First-principles data

With r2SCAN+rVV10, we obtain for the reaction NMe2* → MeN=CH2* + H* (ligand's decomposition on a metal; following HNMe2 → NMe2* + H) on uncovered Ta(110) surface (in-plane supercell area 1.23 nm²) (remark: not checked against measurements; other bonds change too; the starting surface has a lower form) an energy change of the reaction of -3.02 eV. Calculations on the reaction HCOOH* → HCO* + OH* on Ru(0001) precovered with 3.1 Me-amd per nm² (1.59 nm² cell, Me-amd: N,N'-dimethylacetamidinate) with r2SCAN+rVV10//rev-vdW-DF2 (remark: not checked against measurements; an adsorbed state may be short-lived) yield a ΔrE for separately adsorbed species of -0.91 eV. With rev-vdW-DF2, we obtain for the reaction MoO(acac)2(OH)* → MoO2(acac)2* + H* on Mo(321) (acac: acetylacetonate) (remark: this method puts whole depositions too far uphill) a ΔrE for separately adsorbed species of -0.25 eV. Calculations on *HfHCl₂ → *HfCl₂ + *H on the Hf/N-terminated HfN(100) facet with RPBE//rev-vdW-DF2 (remark: this method puts whole depositions too far uphill) yield a ΔrE for separately adsorbed species of 0.25 eV.